{"formula": "atomic Cl adsorbed on Ni-terminated δ-Ni2Si(100) (axes b < a < c)", "case": "A = 1.05 nm²", "xc": "RPBE//rev-vdW-DF2", "remark": "not checked against measurements", "mean formation energy per adsorbate (1.0 per nm², against Cl2(g)) [eV]": -1.78, "mean formation energy per adsorbate (1.9 per nm², against Cl2(g)) [eV]": -1.74, "mean formation energy per adsorbate (3.8 per nm², against Cl2(g)) [eV]": -1.65, "mean formation energy per adsorbate (5.7 per nm², against Cl2(g)) [eV]": -1.56, "mean formation energy per adsorbate (7.6 per nm², against Cl2(g)) [eV]": -1.50, "mean formation energy per adsorbate (8.6 per nm², against Cl2(g)) [eV]": -1.30}
{"formula": "zinc-blende GeSi", "case": "point defect Co_Si, ordered phase of the alloy, minimum-energy defect configuration at each q", "xc": "r2SCAN meta-GGA", "remark": "not checked against measurements", "lowest principal value of the elastic dipole (positive if it expands the crystal) (charge 0) [eV]": -4.5, "middle principal value of the elastic dipole (positive if it expands the crystal) (charge 0) [eV]": -4.5, "highest principal value of the elastic dipole (positive if it expands the crystal) (charge 0) [eV]": 2.5}
{"formula": "cyclo-C(CH2CH3)CH2CH2CH2CH adsorption structure on Ru(10-11)", "xc": "r²SCAN+rVV10//rev-vdW-DF2", "remark": "the same calculation in rev-vdW-DF2 missed its lab check on binding energies", "harmonic free energy of adsorption at 10 Pa (200 °C) [eV]": -0.74, "harmonic free energy of adsorption at 10 Pa (300 °C) [eV]": -0.45, "harmonic free energy of adsorption at 10 Pa (400 °C) [eV]": -0.17}
{"formula": "KNbO3 (perovskite)", "case": "R3m phase, (001) film, biaxial strain of 0%, a ≤ b in pseudocubic notation", "xc": "DFT-LDA", "remark": "not checked against measurements; the cell is polar, so this may be a frozen ferroelectric's response", "ionic polarization from formal charges [μC/cm²]": 19.8}
{"formula": "aqueous Si(OH)3-OSi(OH)F2 + F⁻ reaction (Si–O cleavage, SiO2 cluster model)", "case": "3 extra explicit H2O, [etchant] = 1 M, associative pathway", "xc": "LC-ωPBE-D3(BJ)/SMD//B3LYP-D4", "remark": "this method missed its lab check", "Gibbs energy barrier at 25 °C (largest rise from the reactants or any minimum reached first) [kJ/mol]": 43.8, "log10 of the Eyring rate per bond in s⁻¹ (25 °C, 1 mol/L of etchant)": 5.1}
{"formula": "saturated AlN(10-10) with one Al–NH2 bond per topmost Al and one N–H bond per topmost N", "case": "band of the bend of NH bonded to Al and Si (the higher in wavenumber of 2 such; one mode per cell) at the reacting site after the step N-H* + SiMe3(NMe2) → N-SiMe3* + HNMe2, simulation cell of 0.9 nm²", "xc": "r²SCAN+rVV10", "remark": "not checked against measurements; the product may have lower forms", "infrared intensity (per cell, field normal to the surface) [km/mol]": 48}
{"formula": "single water molecule incorporated molecularly or as two hydroxyl groups in amorphous indium gallium zinc oxide (In:Ga:Zn = 1:4:1)", "case": "at a site beside a void where it rests at charge 0 as two hydroxyls, with O bonded to Ga at 1.84 Å, Zn at 2.09 Å, and O bonded to In at 2.21 Å, In at 2.26 Å, In at 2.44 Å", "xc": "HSE06 hybrid DFT", "remark": "a learned potential made the glass; not checked against measurements, and a related check on crystals missed; one site in one model", "energy as two hydroxyls less that as the whole molecule [eV]": -0.91}
{"formula": "hydrogen-free silicon oxycarbide glass with 9 atomic percent carbon (simulated as Si42C10O64)", "case": "reaction Si-C + H2O → Si-OH + H-C of one molecule with one Si-C bond, at one 1.98 Å bond picked for a low product, with the attacked Si bonded to 3 O and 1 C, and the leaving C to 4 Si at angles of 108°, 108° and 120° to the bond, in the product", "xc": "r²SCAN+rVV10", "remark": "the glass is a bond-switching model", "Bader charge of the attacked Si [e]": 3.25, "Bader charge of the leaving C [e]": -2.18, "Bader charge of the molecule's O [e]": -1.46, "Bader charge of the transferred H [e]": 0.08}